Relaxed structures from a DFT study of Sb on Mg's site in Mg3CdTe4 (P-43m)

They can include metastable forms and reference structures, such as a clean host or a free molecule. Learned potentials proposed many of the starting structures, and made any amorphous part.

A periodic cell (Cd6Mg17SbTe24, charge -2, atomic moments summing to 0.5 μB), relaxed in r2SCAN+rVV10:
48
Lattice="6.4584 -6.4584 6.4584 6.4584 -6.4584 -6.4584 6.4584 12.9167 0" pbc="T T T"
Cd 6.574 -6.377 -6.39
Te 8.1 1.649 -4.851
Te 11.29 4.866 -4.859
Te 8.011 -4.681 -4.739
Mg 9.643 -6.375 -3.348
Mg 9.918 6.71 -3.286
Mg 9.632 -0.061 -3.215
Mg 12.842 3.242 -3.229
Sb 4.885 -3.686 -2.789
Te 8.023 -1.731 -1.775
Te 8.078 4.837 -1.779
Te 8.151 -8.133 -1.718
Te 11.278 -4.795 -1.698
Te 14.561 -1.6 -1.693
Te 11.219 1.636 -1.655
Te 1.632 -1.608 -1.617
Te 4.862 1.6 -1.587
Te 10.927 7.21 -0.712
Mg 3.488 -3.158 -0.192
Cd 12.967 -6.408 -0.108
Mg 9.635 -3.172 -0.11
Cd 6.622 -0.073 -0.065
Cd 12.878 -0.006 -0.05
Mg 9.725 -9.693 -0.026
Mg 16.141 -3.184 -0.011
Mg 3.213 3.157 0.043
Mg 9.687 3.331 -0.046
Cd 6.585 6.422 0.034
Cd 6.819 -6.761 0.316
Te 11.251 -7.954 1.445
Te 11.267 -1.663 1.589
Te 4.882 -1.578 1.631
Te 14.511 1.623 1.566
Te 8.135 1.665 1.606
Te 4.838 4.836 1.608
Te 8.072 8.227 1.633
Te 8.197 -4.774 1.711
Te 11.336 4.617 1.835
Mg 9.704 6.514 3.122
Mg 9.774 -6.503 3.241
Mg 12.875 -3.267 3.22
Mg 6.442 -3.226 3.229
Mg 9.714 0.002 3.195
Mg 6.461 3.24 3.185
Mg 12.987 3.078 3.384
Te 8.145 -1.652 4.792
Te 11.306 8.055 4.808
Te 11.267 1.55 4.916

A periodic cell (Cd12Mg35SbTe48, charge -2, atomic moments summing to 0.4 μB), relaxed in r2SCAN+rVV10:
96
Lattice="6.4584 12.9167 6.4584 6.4584 6.4584 -12.9167 -6.4584 12.9167 -6.4584" pbc="T T T"
Te 1.52 21.179 -17.577
Mg 3.162 19.489 -16.199
Mg -0.003 16.179 -16.126
Mg 3.189 25.76 -16.061
Te 1.742 17.689 -14.554
Te 4.813 27.48 -14.551
Te 4.829 21.01 -14.528
Mg 3.186 22.683 -12.996
Mg 3.241 9.722 -12.906
Cd 0.027 12.948 -12.902
Mg 3.27 16.096 -12.879
Cd 6.466 19.388 -12.897
Cd 6.451 25.86 -12.907
Cd 0.315 19.055 -12.579
Te 4.827 11.41 -11.447
Te 4.855 17.722 -11.252
Te 4.809 24.207 -11.29
Te 8.095 27.486 -11.273
Te 1.66 14.538 -11.226
Te 1.755 21.032 -11.21
Te -1.592 17.535 -11.048
Mg 3.455 6.685 -9.724
Mg 0.007 9.699 -9.669
Mg 3.29 12.835 -9.693
Mg -3.237 12.934 -9.687
Mg 6.473 16.093 -9.665
Mg 9.714 19.377 -9.652
Mg 0.009 22.593 -9.688
Mg 6.444 22.614 -9.699
Mg 3.246 25.86 -9.676
Mg 3.278 19.347 -9.63
Mg 0.045 15.99 -9.499
Sb 4.889 9.233 -9.215
Te 8.009 11.148 -8.228
Te 1.596 11.31 -8.059
Te 4.858 14.494 -8.066
Te 8.095 17.731 -8.082
Te 4.837 21.022 -8.068
Te 11.306 21 -8.062
Te 1.648 24.21 -8.085
Te 8.07 24.21 -8.118
Te 4.825 27.502 -8.068
Te -1.7 14.498 -7.981
Te 1.67 17.717 -8.037
Te 4.43 7.184 -7.159
Mg 3.451 9.737 -6.641
Mg 3.232 3.345 -6.483
Cd 0.124 6.49 -6.455
Mg -3.223 9.702 -6.464
Cd 6.618 12.825 -6.525
Cd -0.035 12.875 -6.394
Cd -6.324 13.025 -6.353
Mg -3.306 16.107 -6.359
Mg 3.263 16.081 -6.439
Mg 9.716 16.173 -6.423
Cd -0.001 19.362 -6.434
Cd 6.457 19.362 -6.434
Mg 3.239 22.62 -6.439
Te 1.626 8.235 -4.814
Te -1.698 11.294 -4.769
Te 4.889 11.307 -4.828
Te 1.635 14.529 -4.792
Te 8.109 14.56 -4.821
Te -1.63 17.744 -4.806
Te 4.81 17.72 -4.814
Te 11.334 17.777 -4.836
Te 1.646 21.015 -4.807
Te 8.056 21.024 -4.843
Te 4.832 24.222 -4.817
Mg 3.235 6.502 -3.315
Mg 0 3.244 -3.196
Mg -0.037 9.717 -3.205
Mg 3.244 12.874 -3.233
Mg -0.006 16.141 -3.213
Mg 6.443 16.118 -3.214
Mg 3.248 19.375 -3.208
Mg 0.009 22.613 -3.205
Te 1.704 4.832 -1.668
Te 8.081 17.763 -1.75
Te -1.636 8.091 -1.648
Te 4.839 8.081 -1.635
Te 1.641 11.28 -1.605
Te 4.802 14.529 -1.62
Te 1.635 17.746 -1.617
Te 4.837 21.006 -1.615
Te 1.633 24.221 -1.628
Cd 0.091 6.501 -0.069
Mg 3.256 9.682 0.011
Cd 6.488 12.946 0.021
Mg 3.252 16.166 0.02
Te 4.845 11.292 1.641
Te 8.112 14.603 1.626
Te 4.87 17.769 1.62
Te 1.691 8.092 1.653
Te 1.657 14.559 1.657
Mg 3.237 19.368 3.217

A periodic cell (Cd6Mg17SbTe24, charge -2, atomic moments summing to 0.5 μB), relaxed in r2SCAN+rVV10:
48
Lattice="6.4584 -6.4584 6.4584 6.4584 -6.4584 -6.4584 6.4584 12.9167 0" pbc="T T T"
Te 8.229 -5.355 -5.445
Te 8.121 1.54 -4.807
Te 11.209 4.788 -4.838
Sb 8.158 -3.278 -3.275
Mg 12.944 3.268 -3.254
Mg 12.94 -3.207 -3.157
Mg 9.606 -0.215 -3.239
Mg 6.539 3.199 -3.23
Mg 9.775 6.593 -3.196
Mg 9.436 -6.096 -3.08
Te 4.912 -4.656 -1.723
Te 11.302 1.606 -1.737
Te 4.79 1.71 -1.69
Te 8.174 4.845 -1.691
Te 8.035 -8.03 -1.617
Te 14.583 -1.613 -1.603
Te 11.425 -4.87 -1.541
Te 8.245 -1.197 -1.073
Mg 9.626 -3.33 -0.086
Mg 9.695 3.164 -0.065
Cd 6.51 6.45 -0.064
Cd 12.765 6.54 -0.065
Mg 9.69 -9.566 0.024
Mg 16.119 -3.316 -0.005
Mg 3.311 -3.185 -0.041
Cd 12.847 -0.016 -0.007
Cd 12.869 -6.632 0.143
Mg 3.143 3.257 0.065
Cd 6.143 0.15 0.21
Te 8.054 -4.87 1.629
Te 11.322 -1.729 1.64
Te 14.559 1.603 1.554
Te 4.923 4.81 1.595
Te 11.232 4.8 1.6
Te 8.086 8.141 1.558
Te 8.086 1.699 1.685
Te 11.328 -8.248 1.763
Te 4.675 -1.579 1.83
Mg 12.897 3.158 3.118
Mg 9.62 6.465 3.15
Mg 9.727 -6.508 3.154
Mg 6.461 -3.21 3.185
Mg 9.678 -0.065 3.157
Te 14.529 4.714 4.683
Te 11.162 8.147 4.725
Te 8.083 -1.633 4.811
Te 11.269 1.594 4.769
Cd 12.634 6.236 6.138

A periodic cell (Cd6Mg17SbTe24, charge -2, atomic moments summing to 0.4 μB), relaxed in r2SCAN+rVV10 with forces of up to 0.11 eV/Å left:
48
Lattice="6.4584 -6.4584 6.4584 6.4584 -6.4584 -6.4584 6.4584 12.9167 0" pbc="T T T"
Te 8.221 -4.826 -5.115
Te 11.314 4.745 -4.973
Mg 10.076 6.71 -3.388
Mg 9.603 -6.31 -3.27
Mg 12.873 -3.197 -3.259
Mg 9.64 0.004 -3.211
Mg 12.801 3.313 -3.13
Sb 5.895 -4.565 -3.015
Te 8.192 4.895 -1.805
Te 1.742 -1.68 -1.713
Te 8.034 -1.628 -1.747
Te 14.551 -1.63 -1.676
Te 4.915 1.672 -1.7
Te 8.087 -8.02 -1.627
Te 11.232 -4.737 -1.649
Te 11.212 1.658 -1.594
Te 10.691 7.654 -0.723
Mg 16.146 -3.285 -0.086
Mg 9.605 -3.093 -0.084
Cd 6.582 0.015 -0.083
Mg 3.308 3.315 -0.143
Mg 9.755 -9.603 0.01
Cd 12.8 -6.451 -0.013
Cd 12.915 0.012 -0.036
Mg 9.665 3.346 -0.016
Cd 6.609 6.422 -0.027
Cd 6.56 -6.482 0.201
Mg 3.123 -3.024 0.295
Te 14.599 1.62 1.549
Te 14.556 -4.829 1.561
Te 11.291 -1.624 1.6
Te 8.095 1.717 1.617
Te 4.843 4.882 1.59
Te 11.434 -8.187 1.66
Te 8.207 -4.777 1.691
Te 4.896 -1.476 1.72
Te 11.339 4.687 1.782
Te 7.952 8.146 1.811
Mg 9.859 -6.508 3.155
Mg 6.478 -3.212 3.219
Mg 12.988 -3.198 3.175
Mg 9.696 0.036 3.154
Mg 9.715 6.474 3.191
Mg 13.016 3.087 3.274
Te 4.835 -4.812 4.794
Te 8.088 -1.545 4.768
Te 11.326 1.543 4.824
Cd 6.529 -6.5 6.353

A periodic cell (Cd12Mg35SbTe48, atomic moments summing to 0.4 μB), relaxed in r2SCAN+rVV10:
96
Lattice="6.4584 12.9167 6.4584 6.4584 6.4584 -12.9167 -6.4584 12.9167 -6.4584" pbc="T T T"
Mg 3.258 19.272 -16.082
Te 1.58 17.735 -14.514
Te 4.8 20.996 -14.541
Cd -0.106 19.47 -13
Mg 3.201 16.148 -12.917
Cd 6.442 19.355 -12.904
Cd 6.439 25.833 -12.906
Mg 3.258 22.533 -12.815
Te 4.586 11.455 -11.451
Te 8.063 14.521 -11.272
Te 1.602 14.569 -11.288
Te 4.803 17.724 -11.273
Te -1.654 17.778 -11.313
Te 1.591 20.97 -11.262
Te 8.076 20.997 -11.275
Te 8.072 27.468 -11.272
Te 4.829 24.198 -11.247
Sb 6.993 10.198 -10.204
Mg 6.441 16.132 -9.685
Mg -0.024 16.184 -9.728
Mg 3.197 19.349 -9.678
Mg 9.662 19.347 -9.692
Mg 6.439 22.58 -9.675
Mg 3.211 25.821 -9.662
Mg 9.667 25.825 -9.693
Mg 6.439 29.053 -9.673
Mg 3.275 6.527 -9.626
Mg 3.133 12.957 -9.626
Te 4.927 8.246 -8.245
Te 1.604 11.26 -8.07
Te -1.619 14.565 -8.143
Te 4.798 14.553 -8.078
Te 1.606 17.722 -8.08
Te 8.069 17.723 -8.085
Te 4.8 20.985 -8.093
Te 11.256 20.996 -8.103
Te 1.611 24.186 -8.08
Te 8.057 24.198 -8.11
Te 4.8 27.464 -8.078
Te 8.241 11.465 -7.82
Mg 3.278 9.632 -6.528
Cd -0.024 12.927 -6.468
Mg -3.215 16.134 -6.492
Cd 12.816 19.247 -6.531
Cd -0.028 19.359 -6.453
Mg 9.592 22.54 -6.497
Mg 3.213 22.588 -6.459
Mg 3.211 3.239 -6.449
Cd -0.004 6.464 -6.447
Mg 3.194 16.14 -6.437
Mg 9.655 16.13 -6.443
Cd 6.428 19.354 -6.448
Cd 6.439 25.826 -6.449
Cd 6.36 12.982 -6.331
Te -4.668 14.275 -5.014
Te 1.655 8.094 -4.842
Te 4.775 11.248 -4.798
Te -1.625 11.26 -4.844
Te 1.61 14.536 -4.807
Te 8.076 14.578 -4.759
Te -1.664 17.72 -4.807
Te 4.795 17.728 -4.81
Te 11.233 17.719 -4.791
Te 1.623 20.983 -4.831
Te 8.06 20.979 -4.806
Te 4.805 24.184 -4.825
Mg 0.025 9.692 -3.269
Mg -0.002 22.592 -3.258
Mg 3.204 6.444 -3.233
Mg 6.441 9.672 -3.217
Mg 3.207 12.907 -3.21
Mg -0.02 16.134 -3.217
Mg 6.445 16.183 -3.185
Mg -3.209 19.398 -3.21
Mg 3.205 19.362 -3.214
Mg 6.436 22.594 -3.224
Mg 3.223 25.835 -3.237
Te -1.669 8.153 -1.7
Te 1.64 24.164 -1.673
Te 1.603 4.817 -1.623
Te 4.794 8.077 -1.628
Te 1.62 11.268 -1.62
Te 4.806 14.552 -1.63
Te 1.608 17.728 -1.619
Te 8.103 17.771 -1.624
Te -1.623 21.044 -1.626
Te 4.802 20.997 -1.629
Cd -0.041 6.526 -0.075
Mg 3.203 9.664 0.012
Cd 6.441 12.916 0.005
Mg 3.212 16.138 0.012
Mg 3.211 22.59 0.005
Te 4.803 11.269 1.627
Te 8.078 14.549 1.638
Te 4.81 17.738 1.637
Mg 6.441 16.14 3.228

A periodic cell (Cd6Mg17SbTe24, charge +3), relaxed in HSE06 with forces of up to 0.10 eV/Å left:
48
Lattice="6.4584 -6.4584 6.4584 6.4584 -6.4584 -6.4584 6.4584 12.9167 0" pbc="T T T"
Te 8.049 -4.83 -4.814
Te 11.336 -1.656 -4.805
Te 8.079 1.673 -4.779
Te 11.307 4.781 -4.782
Mg 9.777 0.059 -3.353
Mg 9.609 6.394 -3.352
Sb 6.462 -3.234 -3.215
Mg 12.938 3.146 -3.228
Mg 9.741 -6.528 -3.11
Te 4.864 -4.828 -1.631
Te 11.316 -4.847 -1.631
Te 8.058 -1.636 -1.634
Te 14.579 -1.647 -1.627
Te 11.281 1.586 -1.629
Te 4.807 1.677 -1.621
Te 14.573 4.77 -1.615
Te 8.102 4.862 -1.636
Cd 13.101 -6.366 -0.078
Cd 19.208 -0.098 -0.077
Mg 9.687 3.224 -0.06
Mg 16.151 -3.232 0.007
Cd 12.945 -0.027 -0.026
Mg 16.098 3.087 -0.024
Mg 3.286 3.365 -0.031
Cd 6.444 6.474 -0.028
Mg 9.773 -3.329 0.057
Mg 3.142 -3.137 0.055
Cd 6.355 0.112 0.082
Cd 13.022 6.333 0.085
Te 11.339 -8.091 1.645
Te 8.103 -4.845 1.63
Te 4.808 -1.617 1.629
Te 11.26 -1.612 1.594
Te 8.128 1.619 1.595
Te 11.244 4.833 1.595
Te 8.117 8.065 1.597
Te 14.504 1.649 1.656
Mg 6.456 -3.231 3.217
Mg 12.896 -3.152 3.227
Mg 9.71 0.015 3.217
Mg 6.53 3.212 3.228
Mg 12.843 3.238 3.225
Mg 9.669 6.441 3.221
Mg 9.633 -6.395 3.343
Te 4.826 -4.821 4.79
Te 8.097 -1.645 4.784
Te 11.262 1.636 4.834
Te 14.52 4.836 4.82

A periodic cell (Cd6Mg17SbTe24, charge +2, net moment 1 μB), relaxed in HSE06:
48
Lattice="6.4584 -6.4584 6.4584 6.4584 -6.4584 -6.4584 6.4584 12.9167 0" pbc="T T T"
Te 8.115 -4.885 -4.886
Te 11.316 -1.642 -4.822
Te 8.087 1.655 -4.8
Te 11.295 4.793 -4.803
Mg 9.758 0.046 -3.311
Mg 9.628 6.403 -3.311
Mg 9.733 -6.507 -3.155
Sb 6.451 -3.224 -3.238
Mg 12.926 3.171 -3.237
Te 11.304 -4.821 -1.654
Te 8.117 -1.584 -1.591
Te 14.576 -1.641 -1.633
Te 11.291 1.606 -1.629
Te 4.812 1.656 -1.637
Te 8.095 4.834 -1.637
Te 14.558 4.792 -1.641
Te 11.259 8.038 -1.588
Cd 13.041 -6.375 -0.077
Mg 9.754 -3.296 0.039
Mg 16.15 -3.236 -0.002
Cd 12.94 -0.024 -0.022
Mg 16.098 3.135 -0.036
Mg 9.689 3.221 -0.04
Mg 3.277 3.32 -0.034
Cd 6.454 6.467 -0.03
Mg 9.619 9.747 0.039
Cd 6.383 0.087 0.06
Cd 12.993 6.357 0.062
Te 11.247 -8.016 1.562
Te 8.085 -4.824 1.62
Te 4.814 -1.627 1.622
Te 11.277 -1.623 1.609
Te 8.116 1.627 1.611
Te 14.526 1.636 1.641
Te 11.259 4.82 1.612
Te 8.103 8.069 1.61
Mg 6.45 -3.224 3.22
Mg 12.906 -3.188 3.224
Mg 9.703 0.005 3.213
Mg 6.512 3.234 3.216
Mg 12.866 3.217 3.218
Mg 9.68 6.447 3.218
Mg 9.625 -6.399 3.298
Te 4.826 -4.824 4.8
Te 8.095 -1.64 4.794
Te 11.267 1.627 4.826
Te 14.53 4.817 4.804
Cd 12.804 6.373 6.388

A periodic cell (Cd6Mg17SbTe24, charge +1), relaxed in HSE06:
48
Lattice="6.4584 -6.4584 6.4584 6.4584 -6.4584 -6.4584 6.4584 12.9167 0" pbc="T T T"
Te 8.181 -4.941 -4.961
Te 11.285 -1.638 -4.835
Te 8.08 1.643 -4.831
Te 11.276 4.811 -4.826
Mg 9.724 0.038 -3.286
Mg 9.63 6.407 -3.273
Mg 9.72 -6.5 -3.199
Sb 6.443 -3.249 -3.239
Mg 12.888 3.203 -3.232
Te 11.27 -4.802 -1.66
Te 4.825 1.636 -1.659
Te 14.54 4.799 -1.66
Te 14.551 -1.641 -1.633
Te 11.267 1.628 -1.624
Te 8.082 4.805 -1.627
Te 8.159 -1.544 -1.548
Te 11.18 7.971 -1.515
Cd 12.973 -6.402 -0.082
Mg 3.267 3.275 -0.052
Mg 9.721 -3.265 0.043
Mg 16.139 -3.232 -0.007
Cd 12.913 -0.013 -0.018
Mg 9.678 3.221 -0.002
Mg 16.103 3.174 -0.042
Cd 6.445 6.457 -0.026
Mg 9.621 9.704 0.047
Cd 6.406 0.068 0.057
Cd 12.951 6.363 0.054
Te 11.195 -7.982 1.51
Te 8.072 -4.829 1.624
Te 4.818 -1.648 1.625
Te 11.283 -1.63 1.633
Te 8.091 1.646 1.65
Te 14.536 1.625 1.627
Te 8.062 8.074 1.641
Te 11.256 4.8 1.653
Mg 6.443 -3.239 3.218
Mg 12.918 -3.219 3.219
Mg 9.685 -0.004 3.217
Mg 12.884 3.188 3.218
Mg 6.462 3.251 3.225
Mg 9.661 6.451 3.223
Mg 9.639 -6.428 3.259
Te 8.085 -1.647 4.792
Te 11.258 1.622 4.823
Te 14.545 4.781 4.787
Te 11.273 8.086 4.8
Cd 12.857 6.381 6.377

A periodic cell (Cd6Mg17SbTe24, net moment 1 μB), relaxed in HSE06 with forces of up to 0.15 eV/Å left:
48
Lattice="6.4584 -6.4584 6.4584 6.4584 -6.4584 -6.4584 6.4584 12.9167 0" pbc="T T T"
Te 8.282 -4.95 -4.987
Te 11.288 -1.579 -4.802
Te 8.148 1.665 -4.801
Te 11.31 4.859 -4.822
Sb 5.956 -3.693 -3.696
Mg 9.742 -6.477 -3.164
Mg 9.623 -0.054 -3.154
Mg 12.859 3.213 -3.207
Mg 9.678 6.438 -3.203
Te 7.97 -1.749 -1.746
Te 14.523 4.816 -1.651
Te 8.139 11.22 -1.686
Te 11.278 -4.746 -1.644
Te 14.562 -1.639 -1.63
Te 4.879 1.641 -1.62
Te 11.253 1.613 -1.609
Te 8.071 4.797 -1.632
Te 11.143 7.923 -1.371
Cd 13.02 -6.314 -0.079
Mg 16.179 -3.203 0.008
Mg 9.627 -3.148 -0.048
Cd 6.543 -0.057 -0.049
Cd 12.927 -0.005 -0.004
Mg 9.68 3.228 0.014
Mg 16.135 3.228 -0.024
Mg 3.321 3.307 -0.04
Cd 6.491 6.465 0.009
Cd 6.546 -6.532 0.125
Mg 3.195 -3.18 0.109
Te 11.165 -7.853 1.439
Te 11.274 -1.627 1.618
Te 8.088 1.627 1.633
Te 14.581 1.619 1.629
Te 8.112 -4.778 1.658
Te 4.861 -1.606 1.658
Te 11.282 4.785 1.686
Te 8.073 8.098 1.693
Mg 6.456 -3.218 3.243
Mg 12.907 -3.227 3.2
Mg 9.704 0.015 3.217
Mg 12.924 3.168 3.228
Mg 6.466 3.255 3.197
Mg 9.682 -6.385 3.284
Mg 9.7 6.463 3.252
Te 4.852 -4.829 4.844
Te 8.109 -1.614 4.818
Te 11.291 1.622 4.847
Cd 12.961 6.39 6.388

A periodic cell (Cd6Mg17SbTe24, charge -1), relaxed in HSE06:
48
Lattice="6.4584 -6.4584 6.4584 6.4584 -6.4584 -6.4584 6.4584 12.9167 0" pbc="T T T"
Te 8.261 -5 -5.025
Te 11.268 4.819 -4.789
Sb 7.191 -2.581 -3.66
Mg 9.353 -0.355 -3.48
Mg 9.627 -6.521 -3.161
Mg 12.925 -3.16 -3.203
Mg 6.527 3.214 -3.197
Mg 12.848 3.178 -3.175
Mg 9.722 6.498 -3.147
Te 11.142 1.506 -1.782
Te 4.853 -4.783 -1.671
Te 11.193 -4.735 -1.701
Te 4.849 1.627 -1.652
Te 14.543 -1.604 -1.585
Te 8.141 4.797 -1.609
Te 14.473 4.787 -1.585
Te 8.111 11.202 -1.62
Te 8.305 -1.393 -1.14
Cd 12.884 -6.348 -0.125
Cd 12.806 0.049 -0.054
Mg 16.17 -3.212 -0.001
Mg 9.717 3.127 -0.034
Mg 16.107 3.182 -0.002
Mg 3.259 3.274 -0.017
Cd 6.53 6.486 -0.028
Cd 12.762 6.47 -0.025
Mg 9.725 9.569 -0.005
Mg 9.718 -3.318 0.189
Cd 6.311 0.071 0.187
Te 11.212 -7.956 1.46
Te 14.525 -4.795 1.561
Te 14.53 1.575 1.624
Te 4.909 4.826 1.566
Te 8.043 -4.928 1.69
Te 4.76 -1.696 1.716
Te 11.344 -1.646 1.709
Te 8.086 1.675 1.714
Te 11.251 4.752 1.651
Te 8.079 8.096 1.684
Mg 6.472 -3.26 3.244
Mg 9.693 -0.011 3.23
Mg 12.937 3.198 3.212
Mg 9.672 6.421 3.22
Mg 9.688 -6.502 3.277
Te 8.079 -1.621 4.814
Te 11.295 1.63 4.827
Te 11.269 8.06 4.824
Cd 12.872 6.369 6.418

A periodic cell (Cd6Mg17SbTe24, charge -2, net moment 1 μB), relaxed in HSE06 with forces of up to 0.10 eV/Å left:
48
Lattice="6.4584 -6.4584 6.4584 6.4584 -6.4584 -6.4584 6.4584 12.9167 0" pbc="T T T"
Te 11.261 4.822 -4.878
Te 7.945 -4.778 -4.78
Te 11.237 -1.665 -4.839
Mg 9.606 -6.401 -3.348
Mg 12.904 3.249 -3.274
Mg 9.534 -0.165 -3.23
Mg 9.736 6.474 -3.194
Mg 6.595 3.157 -3.103
Sb 6.942 -1.854 -2.887
Te 4.899 -4.768 -1.765
Te 11.279 -4.836 -1.715
Te 4.736 1.686 -1.654
Te 11.268 1.655 -1.72
Te 14.536 4.832 -1.705
Te 14.527 -1.608 -1.612
Te 8.181 4.805 -1.559
Te 8.135 11.209 -1.638
Te 8.901 -1.161 -0.742
Cd 6.045 -0.576 -0.534
Cd 12.865 -6.496 -0.073
Mg 16.086 3.16 -0.102
Cd 12.809 6.461 -0.118
Mg 9.722 9.517 -0.053
Mg 16.128 -3.247 -0.023
Cd 0.091 -0.016 -0.004
Cd 12.809 0.008 -0.019
Cd 6.406 6.405 -0.033
Mg 9.675 3.099 0.08
Mg 3.117 3.164 0.064
Mg 9.921 -3.454 0.252
Te 11.137 -8.07 1.451
Te 8.022 -4.913 1.64
Te 14.535 -4.86 1.588
Te 4.738 -1.727 1.643
Te 7.945 1.603 1.6
Te 14.538 1.589 1.61
Te 11.298 4.779 1.624
Te 8.046 8.036 1.617
Te 11.447 -1.672 1.822
Mg 9.612 0.023 3.119
Mg 9.694 -6.502 3.194
Mg 6.46 -3.244 3.214
Mg 12.938 3.204 3.219
Mg 6.487 3.255 3.209
Mg 9.676 6.41 3.19
Te 8.103 -1.647 4.792
Te 11.256 1.608 4.786
Te 11.288 8.024 4.779

A periodic cell (Cd6Mg17SbTe24, charge -3), relaxed in HSE06 with forces of up to 0.11 eV/Å left:
48
Lattice="6.4584 -6.4584 6.4584 6.4584 -6.4584 -6.4584 6.4584 12.9167 0" pbc="T T T"
Te 11.263 4.827 -4.933
Te 7.917 -4.784 -4.779
Te 11.145 -1.574 -4.799
Mg 9.591 -6.434 -3.383
Mg 12.842 -3.173 -3.272
Mg 12.857 3.236 -3.285
Mg 9.699 6.43 -3.216
Mg 9.326 -0.127 -3.143
Mg 6.644 3.062 -3.044
Sb 7.171 -1.833 -2.607
Te 4.859 -4.837 -1.778
Te 11.263 -4.884 -1.729
Te 14.486 -1.574 -1.686
Te 11.205 1.663 -1.713
Te 4.611 1.786 -1.663
Te 14.537 4.789 -1.717
Te 8.144 11.161 -1.665
Te 8.157 4.804 -1.528
Te 9.099 -1.256 -0.5
Cd 6.144 -0.349 -0.535
Mg 9.703 -9.702 -0.07
Mg 16.127 -3.199 -0.126
Cd 0.138 -0.012 -0.054
Cd 6.328 6.409 -0.051
Cd 12.818 6.437 -0.142
Mg 9.757 9.515 -0.062
Cd 12.865 -6.489 -0.037
Cd 12.765 -0.008 -0.034
Mg 9.661 3.127 0.104
Mg 3.045 3.242 0.093
Mg 10.043 -3.558 0.373
Te 11.275 -8.142 1.541
Te 14.563 -4.771 1.497
Te 4.773 -1.695 1.591
Te 7.859 1.642 1.555
Te 14.553 1.581 1.559
Te 11.305 4.777 1.645
Te 8.012 8.053 1.578
Te 8.039 -4.999 1.66
Te 11.581 -1.684 1.918
Mg 9.554 -0.05 2.959
Mg 9.757 -6.563 3.197
Mg 6.472 -3.245 3.156
Mg 12.947 3.154 3.199
Mg 9.659 6.45 3.156
Te 8.066 -1.615 4.75
Te 11.198 1.576 4.697
Te 11.294 8.035 4.753

A periodic cell (Cd6Mg17SbTe24, charge -1, net moment 2 μB), relaxed in HSE06 with forces of up to 0.12 eV/Å left:
48
Lattice="6.4584 -6.4584 6.4584 6.4584 -6.4584 -6.4584 6.4584 12.9167 0" pbc="T T T"
Te 8.116 -5.118 -5.146
Te 11.24 -1.653 -4.864
Te 11.212 4.77 -4.851
Mg 9.592 -6.463 -3.259
Mg 12.932 3.235 -3.286
Mg 12.838 -3.16 -3.157
Sb 7.627 -2.872 -3.205
Mg 9.649 -0.051 -3.225
Mg 6.553 3.201 -3.181
Mg 9.783 6.531 -3.196
Te 4.971 -4.707 -1.768
Te 11.179 -4.799 -1.65
Te 4.793 1.647 -1.691
Te 11.311 1.645 -1.682
Te 14.524 -1.625 -1.596
Te 8.163 4.838 -1.633
Te 14.491 4.823 -1.646
Te 8.373 -1.135 -1.014
Cd 12.816 6.506 -0.07
Mg 9.756 9.607 -0.095
Cd 12.738 -6.511 0.006
Mg 16.081 -3.303 0.005
Cd 12.865 0.003 0.019
Mg 3.159 3.199 -0.045
Mg 9.697 3.19 -0.004
Mg 16.109 3.252 -0.014
Cd 6.449 6.422 -0.034
Mg 9.709 -3.252 0.135
Cd 6.22 0.195 0.227
Te 11.259 -8.191 1.634
Te 8.055 -4.876 1.65
Te 14.493 -4.915 1.615
Te 14.559 1.59 1.615
Te 11.275 4.806 1.62
Te 8.086 8.081 1.569
Te 4.76 -1.691 1.685
Te 11.35 -1.657 1.743
Te 8.057 1.75 1.751
Mg 9.698 -6.542 3.163
Mg 6.449 -3.267 3.234
Mg 9.639 -0.022 3.226
Mg 12.901 3.165 3.173
Mg 9.627 6.42 3.178
Te 14.556 4.713 4.742
Te 8.023 -1.616 4.825
Te 11.255 1.609 4.811
Te 11.194 8.067 4.767
Cd 12.771 6.276 6.264

A periodic cell (Cd6Mg17SbTe24, charge +3), relaxed in DD-RSH-CAM:
48
Lattice="6.4584 -6.4584 6.4584 6.4584 -6.4584 -6.4584 6.4584 12.9167 0" pbc="T T T"
Te 8.056 -4.832 -4.815
Te 11.333 -1.658 -4.803
Te 8.083 1.681 -4.776
Te 11.301 4.773 -4.777
Mg 9.782 0.066 -3.358
Mg 9.602 6.387 -3.358
Sb 6.461 -3.233 -3.216
Mg 12.937 3.144 -3.227
Mg 9.748 -6.532 -3.103
Te 4.857 -4.829 -1.63
Te 11.315 -4.839 -1.637
Te 8.065 -1.635 -1.631
Te 14.583 -1.65 -1.631
Te 11.275 1.592 -1.633
Te 4.803 1.687 -1.625
Te 14.579 4.762 -1.621
Te 8.107 4.857 -1.638
Cd 13.109 -6.356 -0.088
Mg 9.688 3.224 -0.057
Mg 16.151 -3.232 0.005
Cd 12.941 -0.028 -0.028
Mg 16.094 3.079 -0.031
Mg 3.289 3.373 -0.037
Cd 6.446 6.475 -0.029
Mg 9.781 -3.334 0.063
Mg 3.136 -3.132 0.062
Cd 6.347 0.127 0.096
Cd 13.032 6.32 0.098
Te 11.33 -8.092 1.644
Te 8.11 -4.84 1.638
Te 4.803 -1.622 1.637
Te 11.257 -1.617 1.599
Te 8.135 1.627 1.603
Te 11.238 4.825 1.603
Te 8.12 8.069 1.602
Te 14.505 1.65 1.658
Mg 6.456 -3.231 3.216
Mg 12.898 -3.15 3.227
Mg 9.711 0.015 3.215
Mg 6.532 3.217 3.227
Mg 12.842 3.233 3.225
Mg 9.667 6.44 3.218
Mg 9.63 -6.389 3.351
Te 4.821 -4.818 4.78
Te 8.101 -1.649 4.775
Te 11.257 1.639 4.829
Te 14.523 4.829 4.814
Cd 12.74 6.349 6.37
